## BeSnGe2P4 (space group I-4)
r2SCAN meta-GGA results
formation energy from the elements: 0.03 eV atom⁻¹

## CuGaI4 (space group I-4)
WC results
remark: doubtful: it includes the strain energy of another functional's geometry
formation energy from the elements: -0.57 eV atom⁻¹

## NaGaTe2 (space group P-4m2)
PET-MAD-S 1.6 (machine-learned potential) results
formation energy from the elements: -0.68 eV atom⁻¹

## SnGe4Si (space group P3m1)
DFT (PBEsol) results
formation energy from the elements: 0.06 eV atom⁻¹

## TaCoIrAl (space group Pmmm)
MACE-MPA-0 (machine-learned potential) results
formation energy from the elements: -0.50 eV atom⁻¹

## Sn3S2Se4 (space group Cm)
PET-OMat-S+D3(BJ) (machine-learned potential) results
formation energy from the elements: -0.43 eV atom⁻¹

## Sc3PS2 (space group Immm)
DFT (PBEsol) results
formation energy from the elements: -1.92 eV atom⁻¹

## YbCd2Sb2 (space group P-3m1)
r2SCAN meta-GGA results
remark: doubtful
formation energy from the elements: -0.56 eV atom⁻¹

## Ba4SrN2S2 (space group C2/m)
HSE06 hybrid DFT results
formation energy from the elements: -1.17 eV atom⁻¹

## V2PtC (space group R3m)
MS2 results
remark: doubtful: it includes the strain energy of another functional's geometry
formation energy from the elements: -0.55 eV atom⁻¹

## BaPtAuGe2 (space group I-4m2)
r2SCAN+SOC results
formation energy from the elements: -0.59 eV atom⁻¹

## Cd6S5Se (space group R3m)
PET-OMAD-S (machine-learned potential) results
formation energy from the elements: -0.62 eV atom⁻¹